Simulation summary

Task: estimate the PET-OMat-S (machine-learned potential) result for Na3LaAc2Te6 (C2/m).
Answer: polycrystalline transverse sound velocity 1.584 km s⁻¹ and Debye temperature from elastic constants 157.9 K

Q: What does hybrid DFT (HSE06) give for Sc2NiBi (Amm2)?
A: The polycrystalline transverse sound velocity is 2.595 km s⁻¹ and the Debye temperature from elastic constants is 311.3 K.

Task: estimate the DFT (PBEsol) result for Ca2CdSO6 (R-3).
Answer: polycrystalline transverse sound velocity 2.846 km s⁻¹ and Debye temperature from elastic constants 428.8 K

Task: estimate the DFT (r2SCAN) result for In4AlP5 (I-4m2).
Answer: polycrystalline transverse sound velocity 2.940 km s⁻¹ and Debye temperature from elastic constants 335.4 K

Q: What does PET-MAD-S 1.6 (machine-learned potential) give for FrCs2K3Br6 (C2/m)?
A: The polycrystalline transverse sound velocity is 1.391 km s⁻¹ and the Debye temperature from elastic constants is 131.6 K.

Task: estimate the DFT (PBEsol) result for Zr8TaW (P-1).
Answer: polycrystalline transverse sound velocity 1.973 km s⁻¹ and Debye temperature from elastic constants 239.8 K

Task: estimate the DFT (r2SCAN) result for In3ScAl2Sb6 (Pmm2).
Answer: polycrystalline transverse sound velocity 1.976 km s⁻¹ and Debye temperature from elastic constants 204.9 K

Task: estimate the hybrid DFT (HSE06) result for BaGa2O4 (P21).
Answer: polycrystalline transverse sound velocity 2.674 km s⁻¹ and Debye temperature from elastic constants 353.8 K

Q: What does MACE-MPA-0 (machine-learned potential) give for MoW5Pt2 (C2/m)?
A: The polycrystalline transverse sound velocity is 1.912 km s⁻¹ and the Debye temperature from elastic constants is 256.2 K.

Q: What does DFT (PBEsol) give for InAl2PAs2 (Cm)?
A: The polycrystalline transverse sound velocity is 2.985 km s⁻¹ and the Debye temperature from elastic constants is 345.5 K.

Q: What does DFT (PBEsol) give for Ca4Mg4SnGe3 (I4mm)?
A: The polycrystalline transverse sound velocity is 3.099 km s⁻¹ and the Debye temperature from elastic constants is 353.1 K.

Task: estimate the SevenNet-0 (machine-learned potential) result for AcAg2BSe2S2 (C2).
Answer: polycrystalline transverse sound velocity 1.702 km s⁻¹ and Debye temperature from elastic constants 203.7 K

Q: What does DFT (PBEsol) give for GaAl2P2As (Imm2)?
A: The polycrystalline transverse sound velocity is 3.644 km s⁻¹ and the Debye temperature from elastic constants is 436.3 K.

Task: estimate the SevenNet-0 (machine-learned potential) result for Pd3Pt5In4 (P-1).
Answer: polycrystalline transverse sound velocity 1.463 km s⁻¹ and Debye temperature from elastic constants 191.2 K

Q: What does B3LYP+SOC give for Mg2Hg2TeSe3 (Fmm2)?
A: The polycrystalline transverse sound velocity is 1.736 km s⁻¹ and the Debye temperature from elastic constants is 185.2 K.

Task: estimate the DFT (PBEsol) result for CaRhPtO6 (P312).
Answer: polycrystalline transverse sound velocity 2.631 km s⁻¹ and Debye temperature from elastic constants 376.5 K